Within r2SCAN+U with independent particles and r2SCAN+U's gap, where absorption reaches 1 per μm, Cu$_3$Ba$_2$O$_5$ (Cmmm) (remark: by direct transitions alone, 0.35 eV above the indirect gap) is found to have an optical absorption edge taken at α = 1 μm⁻¹ of 1.44 eV. GaCd$_2$CuTe$_4$ (I$\bar{4}$2m) (gap: own, wavelength: 589, thickness: 500) was studied in r2SCAN with independent particles and HSEsol's gap, where absorption reaches 1 per μm, where its optical absorption edge taken at α = 1 μm⁻¹ equals 1.37 eV. Within r2SCAN+rVV10 with independent particles and HSE06's gap, where absorption reaches 1 per μm, freieslebenite (PbAgSbS$_3$) (gap: HSE06, wavelength: 589, thickness: 500) (remark: 0.30 eV above the gap) is found to have an optical absorption edge taken at α = 1 μm⁻¹ of 2.10 eV. Within r2SCAN+U with independent particles and HSE06's gap, where absorption reaches 1 per μm, Ni$_4$MgO$_8$ (R$\bar{3}$m) (gap: HSE06, wavelength: 589, thickness: 500) (remark: 0.57 eV above the gap) is found to have an optical absorption edge taken at α = 1 μm⁻¹ of 2.51 eV. Within r2SCAN with independent particles and HSE06's gap, where absorption reaches 1 per μm, Zn2SiO4 (R-3) (remark: 0.35 eV above the gap) is found to have an optical absorption edge taken at α = 1 μm⁻¹ of 5.14 eV. ZnBa$_2$As$_2$ (Ibam) was studied in r2SCAN with independent particles and HSE06's gap, where absorption reaches 1 per μm (remark: by direct transitions alone, 0.23 eV above the indirect gap), where its optical absorption edge taken at α = 1 μm⁻¹ equals 1.40 eV. LiGeSbSe3 (P3m1) (gap: HSE06, wavelength: 1550, thickness: 500) was studied in r2SCAN+rVV10 with independent particles and HSE06's gap, where absorption reaches 1 per μm, where its optical absorption edge taken at α = 1 μm⁻¹ equals 1.17 eV. Zr$_2$HfN$_4$ (Pnma) was studied in r2SCAN with independent particles and HSE06's gap, where absorption reaches 1 per μm (remark: 0.33 eV above the gap), where its optical absorption edge taken at α = 1 μm⁻¹ equals 2.29 eV. La2Zn2O5 (Pnma) (gap: HSE06, wavelength: 589, thickness: 500) was studied in r2SCAN with independent particles and HSE06's gap, where absorption reaches 1 per μm (remark: 1.59 eV above the gap), where its optical absorption edge taken at α = 1 μm⁻¹ equals 4.99 eV. Within r2SCAN+U with independent particles and r2SCAN+U's gap, where absorption reaches 1 per μm, Cu3MgV4O14 (P1) (remark: by direct transitions alone, 0.26 eV above the indirect gap) is found to have an optical absorption edge taken at α = 1 μm⁻¹ of 2.30 eV. Within r2SCAN with independent particles and HSE06's gap, where absorption reaches 1 per μm, spinel Sc$_2$MgSe$_4$ (gap: HSE06, wavelength: 589, thickness: 500) (remark: 0.41 eV above the gap) is found to have an optical absorption edge taken at α = 1 μm⁻¹ of 2.44 eV. Within r2SCAN+U with independent particles and r2SCAN+U's gap, where absorption reaches 1 per μm, W$_2$V$_3$Mn$_3$Li$_4$O$_{16}$ (Cm) (gap: own, wavelength: 589, thickness: 500) is found to have an optical absorption edge taken at α = 1 μm⁻¹ of 1.09 eV. Within r2SCAN+rVV10 with independent particles and r2SCAN+rVV10's gap, where absorption reaches 1 per μm, Ga$_2$Te$_5$ (C2/m) (gap: own, wavelength: 589, thickness: 500) (remark: by direct transitions alone, 0.40 eV above the indirect gap) is found to have an optical absorption edge taken at α = 1 μm⁻¹ of 0.93 eV. Within r2SCAN with independent particles and HSE06's gap, where absorption reaches 1 per μm, Al$_2$Ga$_4$O$_9$ (C2/m) (remark: by direct transitions alone, 0.10 eV above the indirect gap) is found to have an optical absorption edge taken at α = 1 μm⁻¹ of 4.89 eV. PdMnTeO$_6$ (P$\bar{3}$1c) (gap: HSE06, wavelength: 589, thickness: 200) was studied in r2SCAN+U with independent particles and HSE06's gap, where absorption reaches 1 per μm (remark: by direct transitions alone, 0.03 eV above the indirect gap), where its optical absorption edge taken at α = 1 μm⁻¹ equals 2.49 eV. Within r2SCAN+U with independent particles and r2SCAN+U's gap, where absorption reaches 1 per μm, Ni$_2$SiO$_4$ (Fd$\bar{3}$m) (remark: 0.39 eV above the gap) is found to have an optical absorption edge taken at α = 1 μm⁻¹ of 4.08 eV. RhAgK$_2$I$_6$ (P$\bar{3}$m1) was studied in r2SCAN+rVV10 with independent particles and HSE06's gap, where absorption reaches 1 per μm (remark: by direct transitions alone, 0.18 eV above the indirect gap), where its optical absorption edge taken at α = 1 μm⁻¹ equals 1.86 eV. Within r2SCAN with independent particles and HSE06's gap, where absorption reaches 1 per μm, ScSbTe$_3$ (R3m) (remark: by direct transitions alone, 0.35 eV above the indirect gap) is found to have an optical absorption edge taken at α = 1 μm⁻¹ of 0.77 eV. Within r2SCAN with independent particles and HSE06's gap, where absorption reaches 1 per μm, V$_2$CuO$_6$ (P$\bar{1}$) (gap: HSE06, wavelength: 193, thickness: 500) (remark: by direct transitions alone, 0.35 eV above the indirect gap) is found to have an optical absorption edge taken at α = 1 μm⁻¹ of 3.85 eV. Within r2SCAN+rVV10 with independent particles and HSE06's gap, where absorption reaches 1 per μm, ordered GeTe$_{0.25}$Se$_{0.75}$ (Pmn2$_1$) (remark: by direct transitions alone, 0.10 eV above the indirect gap) is found to have an optical absorption edge taken at α = 1 μm⁻¹ of 0.99 eV. Zr3O3N2 (Cmcm) was studied in r2SCAN+rVV10 with independent particles and HSE06's gap, where absorption reaches 1 per μm (remark: by direct transitions alone, 0.14 eV above the indirect gap), where its optical absorption edge taken at α = 1 μm⁻¹ equals 4.23 eV. Within r2SCAN with independent particles and HSE06's gap, where absorption reaches 1 per μm, InSbS$_4$ (P2/m) (gap: HSE06, wavelength: 589, thickness: 500) (remark: by direct transitions alone, 0.65 eV above the indirect gap) is found to have an optical absorption edge taken at α = 1 μm⁻¹ of 1.92 eV. Ca3Mo2O7 (Cc) was studied in r2SCAN+U with independent particles and r2SCAN+U's gap, where absorption reaches 1 per μm, where its optical absorption edge taken at α = 1 μm⁻¹ equals 1.64 eV. In$_2$Te$_5$ (C2/m) (gap: own, wavelength: 589, thickness: 500) was studied in r2SCAN+rVV10 with independent particles and r2SCAN+rVV10's gap, where absorption reaches 1 per μm (remark: by direct transitions alone, 0.51 eV above the indirect gap), where its optical absorption edge taken at α = 1 μm⁻¹ equals 1.33 eV. Within r2SCAN with independent particles and G0W0's gap, where absorption reaches 1 per μm, Sc$_2$S$_3$ (Fddd) (gap: G0W0, wavelength: 589, thickness: 500) (remark: 0.75 eV above the gap) is found to have an optical absorption edge taken at α = 1 μm⁻¹ of 3.25 eV. ordered In$_{0.5}$Al$_{0.5}$N (Pna2$_1$) was studied in r2SCAN+rVV10 with independent particles and HSE06's gap, where absorption reaches 1 per μm, where its optical absorption edge taken at α = 1 μm⁻¹ equals 2.83 eV. Within r2SCAN with independent particles and HSE06's gap, where absorption reaches 1 per μm, Y$_2$BaTe$_4$ (Pnma) (gap: HSE06, wavelength: 750, thickness: 500) (remark: 0.72 eV above the gap) is found to have an optical absorption edge taken at α = 1 μm⁻¹ of 2.19 eV. ordered In$_{0.5}$Al$_{0.5}$Sb (P$\bar{4}$m2) was studied in r2SCAN+rVV10 with independent particles and HSE06's gap, where absorption reaches 1 per μm, where its optical absorption edge taken at α = 1 μm⁻¹ equals 1.36 eV. Within r2SCAN with independent particles and HSE06's gap, where absorption reaches 1 per μm, Sr5W3O14 (Cc) (gap: HSE06, wavelength: 532, thickness: 500) (remark: by direct transitions alone, 0.58 eV above the indirect gap) is found to have an optical absorption edge taken at α = 1 μm⁻¹ of 4.55 eV. Within r2SCAN with independent particles and HSE06's gap, where absorption reaches 1 per μm, MgHgSe2 (Pmn21) (remark: by direct transitions alone, 0.13 eV above the indirect gap) is found to have an optical absorption edge taken at α = 1 μm⁻¹ of 1.43 eV. Within r2SCAN+U with independent particles and r2SCAN+U's gap, where absorption reaches 1 per μm, double perovskite WMnCa$_2$O$_6$ is found to have an optical absorption edge taken at α = 1 μm⁻¹ of 2.37 eV. Within r2SCAN with independent particles and HSE06's gap, where absorption reaches 1 per μm, Sb$_2$Se$_3$ (Pnma) is found to have an optical absorption edge taken at α = 1 μm⁻¹ of 1.41 eV.